[HSE06-D3(BJ)//r²SCAN+rVV10] InAs(001)-β2(2×4), clean, reaction H2O(g) → OH* + H* (dissociative adsorption) at the two atoms of one dimer (bare As and bare As), for a top dimer in a 2.96 nm² periodic cell (remark: not checked against measurements; the adsorbed state is at another site): adsorption energy prior to reaction, negative for binding = -0.77 eV
[HSE06 on r²SCAN geometries] amorphous In-Ga-Zn oxide (In:Ga:Zn = 1:2:1), Zn atom (bonded to 4 O; 2.59 Å from the defect) at interstitial H (charge -1; as a hydroxyl; nearest metals Ga at 2.4 Å, Zn at 2.6 Å, In at 3.0 Å, Ga at 3.1 Å and Ga at 3.5 Å) (remark: such values missed their lab check; a learned potential made the glass; it may ionize in a larger cell; metals trap two of the electrons, and in HSE06 such forms are almost never as stable as charge +1): ⁶⁷Zn NMR quadrupolar coupling parameter C_Q = -28.5 MHz
[rev-vdW-DF2] SiH₃SiH* fragmentation step giving SiH₃* + SiH* on a Ti₅Si₃(0001) slab with an Si/Ti mixed termination (remark: not checked against measurements; the program warned about an electronic state): ΔrE for separately adsorbed species = -1.13 eV
[PW6B95-D3(BJ)//ωB97X-D3(BJ)] bimolecular gas-phase exchange RuCl₄ + AlI₃ → RuCl₃I + AlClI₂ (remark: not checked against measurements; a ground state's spin is unsure): ΔrH(298 K) = -50.1 kJ/mol
[DFT (PBEsol)] Cl diffusion along the coincidence interface of Mo(110) with bcc Ta(110), matched at 9:8 surface cells, rotated by 19.5°, Ta strained by 1.1% and 1.1% (remark: the same calculation in r2SCAN missed its lab check; an idealized interface; metastable, as the host can rebuild around the defect; the defect probably lies lower away from the interface; an atom of the conductor has entered the other material): energy difference between the Cl interstitial or interstitialcy and the most stable state of Cl there = 3.17 eV
[r2SCAN meta-GGA] amorphous InGaZnO_x (In/Ga/Zn molar ratio 2/1/3), O atom (bonded to 2 Ga and 2 Zn; 3.30 Å from the defect) at an O vacancy (charge 0; the missing O was bonded to 1 In, 1 Ga and 1 Zn; nearest metals Ga at 1.7 Å, Zn at 1.7 Å, In at 2.2 Å, In at 3.0 Å and Zn at 3.3 Å) (remark: not checked against measurements; a learned potential made the glass; with the core hole its sign may differ): O 1s binding energy shift without final-state effects, relative to the O average in the defect-free film = -0.59 eV, O 1s binding energy shift without final-state effects, relative to the same atom in the absence of the defect = -0.07 eV
[r²SCAN with HSE06 band edges] Al8SbAs7 (space group F-43m), interstitial Si, an ordered alloy (remark: a lower state may be missing): highest stable charge q = 2 e, q_min (lowest stable charge state) = 0.00 e
[ωB97M-V//r²SCAN+rVV10] bare (010) surface of β-Ga₂O₃, reaction Ga(OiPr)3* + 3 H* (on O) → Ga vacancy holding 3 H + Ga(OiPr)3(g) at a top Ga atom (originally bonded to 3 O), surface unit cell of 1.37 nm² (remark: not checked against measurements; the surface is metastable, as it has a lower form): desorption energy (E_des) of the etch product = 5.05 eV